DFT results

| Crystal | Symmetry | System | Functional | Remark | Result |
|---|---|---|---|---|---|
| Ca2Nb3O8 | C2/m | neutral V_Nb defect (site 2 of 2), 26-atom cell, chemical potentials of the pure elements | r2SCAN-L | doubtful: it includes the strain energy of another functional's geometry | defect formation energy 0.30 eV |
| BaTa2Se5S | Cm | - | PET-MAD-S 1.6 (machine-learned potential) | - | max. Γ phonon freq. (computed cell) 300.8 cm-1 |
| SrBiF5 (110) | C2/c | 8.4 Å thin film | r2SCAN | - | computed energy band gap 5.63 eV |
| TaNb2W3 | P4/mmm | (110) surface, 6.8 Å film | PBEsol | - | surface energy 3.13 J/m2 |
| Y4ZnSe3 | I4/mmm | - | r2SCAN+D3(BJ) | - | near-Fermi-level density of states (DOS, window half-width ≈ 0.4 eV) 0.434 states/eV per atom |
| Cr3Ir | Immm | - | PBEsol+DMFT | - | highest long-lived on-site d-electron moment in the paramagnetic (PM) phase 0.264 μB; maximum instantaneous local moment of a d shell 2.009 μB; quasiparticle mass enhancement 1.271 |
| KCdSbCl6 (11-20) | P312 | 3.4 Å thin film | N12-SX | - | ionization energy 7.19 eV |
| In2Al2PSb3 | P-4m2 | - | DD-r2SCANH | - | computed maximum bandgap in the neighbourhood of the Fermi energy 1.033 eV; computed occupied-unoccupied gap 1.033 eV |
| Pd4Ge | Cmmm | - | HSE06 | - | computed energy band gap 0.00 eV |
| HfSn3S7Se | Cm | neutral Se_Sn defect (next to 5 S and 1 Se), 24-atom cell, chemical potentials of the pure elements | HSE06+D3(BJ) | doubtful: it includes the strain energy of another functional's geometry | defect formation energy 2.74 eV |
| monoclinic CaGe2O5 | - | Sn_Ca defect, substituted fraction x = 1/4 | HSE06 | - | cell parameter a 6.628 Å; b-axis length 8.816 Å; c lattice constant 6.945 Å; doped-site bond distance d_avg, averaged over the 7 nearest neighbours 2.521 Å; relative change in volume per atom 1.445 % |
| NaCaVO4 | Cmcm | Nb_V defect, substituted fraction x = 1/4 | vdW-DF3-opt1 | - | substitution energy -0.12 eV |